## tetragonal CuGeS$_{4}$Tl (I$\bar{4}$), constrained to the CuInGeS$_{4}$ lattice
DFT (PBEsol) results
remark: without LO-TO splitting
top zone-centre optical mode: 376 1/cm

## fct iron platinum
HISS results
remark: without LO-TO splitting
top zone-centre optical mode: 229 1/cm

## rhombohedral CdSe (cadmium(II) selenide) (R3m), uniaxial [1$\bar{1}$00] strain of -3%, laterally clamped
HSE06 hybrid DFT results
remark: without LO-TO splitting
top zone-centre optical mode: 206 1/cm

## monoclinic NaIn$_{2}$GaBr$_{4}$ (sodium indium gallium bromide) (P2/m), constrained to the NaIn$_{2}$GaI$_{4}$ lattice
r2SCAN meta-GGA results
remark: without LO-TO splitting
top zone-centre optical mode: 102 1/cm

## Sn4SiGe3 (Cm), +0.5% uniaxial strain along [001]
SevenNet-0+D3(BJ) (machine-learned potential) results
remark: without LO-TO splitting
top zone-centre optical mode: 320 1/cm

## rhombohedral B$_{5}$In$_{2}$N$_{6}$P (R3m), constrained to the Ga$_{2}$B$_{5}$N$_{6}$P lattice
DFT (PBEsol) results
remark: without LO-TO splitting
top zone-centre optical mode: 1395 1/cm

## hexagonal LiBeP (lithium beryllium phosphide) (P6$_{3}$/mmc)
PET-OMat-S (machine-learned potential) results
remark: without LO-TO splitting
top zone-centre optical mode: 684 1/cm

## cubic intermetallic RhPdCuAl (F$\bar{4}$3m), 6 GPa
PET-MAD-S 1.6 (machine-learned potential) results
remark: without LO-TO splitting
top zone-centre optical mode: 301 1/cm

## orthorhombic Ca$_{3}$GeS$_{4}$ (Pmm2)
DFT-LDA results
remark: without LO-TO splitting
top zone-centre optical mode: 299 1/cm

## monoclinic Mg$_{6}$SSe$_{2}$Te$_{3}$ (Pm), biaxial ε$_{∥}$ = -2.4%, (100) plane
r2SCAN meta-GGA results
remark: without LO-TO splitting
top zone-centre optical mode: 342 1/cm

## orthorhombic ordered In$_{0.2}$Al$_{0.8}$Sb$_{0.2}$As$_{0.8}$ (Imm2), +1.5% biaxial strain in (001), no Poisson relaxation
DFT (PBEsol) results
remark: without LO-TO splitting
top zone-centre optical mode: 351 1/cm

## orthorhombic ordered In$_{0.25}$Al$_{0.75}$P$_{0.5}$Sb$_{0.25}$As$_{0.25}$ (Amm2), 3 GPa
r2SCAN meta-GGA results
remark: without LO-TO splitting
top zone-centre optical mode: 412 1/cm

## CdHg4Zn3S8 (P3m1)
r2SCAN meta-GGA results
remark: without LO-TO splitting
top zone-centre optical mode: 332 1/cm

## hexagonal Sc$_{3}$NiGa$_{3}$Si$_{2}$ (scandium nickel gallium silicide) (P$\bar{6}$2m)
DFT (PBEsol) results
remark: without LO-TO splitting
top zone-centre optical mode: 348 1/cm

## rhombohedral Na$_{4}$ZnAs$_{2}$ (sodium zinc arsenide) (R$\bar{3}$m), biaxial ε$_{∥}$ = -2.4%, (0001) plane
DFT (PBEsol) results
remark: without LO-TO splitting
top zone-centre optical mode: 333 1/cm

## Mg3La (Fm-3m)
r2SCAN meta-GGA results
remark: without LO-TO splitting
top zone-centre optical mode: 230 1/cm

## NaIn3P2Te2 (P-4m2), -3% biaxial strain in the (001) plane
r2SCAN meta-GGA results
remark: without LO-TO splitting
top zone-centre optical mode: 327 1/cm

## Ba4SrAu2S7O (Cm), +3% biaxial strain in the (100) plane, other dimensions held
r2SCAN meta-GGA results
remark: without LO-TO splitting
top zone-centre optical mode: 483 1/cm

## tetragonal SrCu$_{2}$O$_{2}$ (strontium copper oxide) (I4$_{1}$/amd), +1% strain applied along the [001] axis
DFT (PBEsol) results
remark: without LO-TO splitting
top zone-centre optical mode: 603 1/cm

## SiS (Cmc21), +3% biaxial strain in the (010) plane, other dimensions held
r²SCAN+D3(BJ) results
remark: without LO-TO splitting
top zone-centre optical mode: 572 1/cm

## orthorhombic intermetallic TaW$_{2}$Mo (Immm)
EAM (force field) results
remark: without LO-TO splitting
top zone-centre optical mode: 239 1/cm

## Pb5STe4 (R3m)
DFT (PBEsol) results
remark: without LO-TO splitting
top zone-centre optical mode: 202 1/cm

## Ca3Sn2PbTe6 (C2/m)
r2SCAN meta-GGA results
remark: without LO-TO splitting
top zone-centre optical mode: 162 1/cm

## tetragonal intermetallic Ti$_{2}$Co (I4/mmm), 2 GPa
HSE06 hybrid DFT results
remark: without LO-TO splitting
top zone-centre optical mode: 344 1/cm

## tetragonal HfTiNbGe (hafnium titanium niobium germanide) (P4mm), constrained to the HfTiNbSn lattice
DFT (PBEsol) results
remark: without LO-TO splitting
top zone-centre optical mode: 219 1/cm

## cubic intermetallic Sc$_{2}$IrCu (Fm$\bar{3}$m), biaxial ε$_{∥}$ = +2.4%, (110) plane
DFT-LDA results
remark: without LO-TO splitting
top zone-centre optical mode: 280 1/cm

## rhombohedral HgPbF$_{6}$ (mercury lead fluoride) (R$\bar{3}$)
PBE0 results
remark: doubtful: it relaxed to a cell whose proportions differ from the given one's by over 8%; without LO-TO splitting
top zone-centre optical mode: 556 1/cm

## MoNi2Ga (P4/mmm)
BEEF-vdW results
remark: without LO-TO splitting
top zone-centre optical mode: 238 1/cm

## monoclinic Mg$_{2}$TaN$_{3}$ (magnesium tantalum nitride) (C2/c)
DFT (PBEsol) results
remark: without LO-TO splitting
top zone-centre optical mode: 796 1/cm

## tetragonal BaMnGe (barium manganese germanide) (P4/nmm), -3% biaxial strain in (100), no Poisson relaxation
DFT (PBEsol) results
remark: doubtful: this method may have relaxed the cell to another structure than the given one; without LO-TO splitting
top zone-centre optical mode: 284 1/cm

## monoclinic In$_{2}$HfBr$_{6}$ (indium hafnium bromide) (C2/m)
DFT (PBEsol) results
remark: without LO-TO splitting
top zone-centre optical mode: 201 1/cm

## trigonal Hf$_{2}$TiS$_{6}$ (hafnium titanium sulfide) (P$\bar{3}$m1), biaxial ε$_{∥}$ = -1%, (0001) plane
r²SCAN+D3(BJ) results
remark: without LO-TO splitting
top zone-centre optical mode: 366 1/cm